{"compound": "SnZn2SiAs4", "space_group": "I-4", "system": "W_Sn center", "method": "the study of a defect in HSE06 (with r2SCAN's lattice and size correction)", "depth of the defect donor level from the conduction band edge (HSE06 hybrid functional) [eV]": 1.08, "HSE06 acceptor ionisation energy of the defect, measured from the top of the valence band [eV]": 1.24, "min(E_T − E_V, E_C − E_T) for the deepest defect level in HSE06 [eV]": 0.34}
{"compound": "Mg5CdS6", "space_group": "C2/m", "system": "Cr on Cd's site", "method": "the study of a defect in HSE06 (with r2SCAN's lattice and size correction)", "depth of the defect donor level from the conduction band edge (HSE06 hybrid functional) [eV]": 1.48, "HSE06 acceptor ionisation energy of the defect, measured from the top of the valence band [eV]": 2.93, "min(E_T − E_V, E_C − E_T) for the deepest defect level in HSE06 [eV]": 1.48}